ωB97M-V//ωB97X-D3(BJ) predicts that the gas-phase dissociation SiMeF3⁻ → SiF3⁻ + CH3 (remark: not checked against measurements; the ion is at best metastable) has an energy change on dissociation at 0 K of 0.94 eV.

rev-vdW-DF2 gives the reaction Ni(CH2CHCH2)Cp(g) + 2 SiH3N(CH3)2(g) → NiSi2(s) + CpH(g) + CH3CHCH2(g) + 2 HN(CH3)2(g) + H2(g) (remark: this method missed its lab check, putting depositions too far uphill) an electronic reaction energy ΔE_r of -1.87 eV, a Gibbs free energy change at 200 °C for gaseous reactants and products each at 1 bar of -2.86 eV, a Gibbs free energy change at 300 °C for gaseous reactants and products each at 1 bar of -3.11 eV and a Gibbs free energy change at 400 °C for gaseous reactants and products each at 1 bar of -3.35 eV.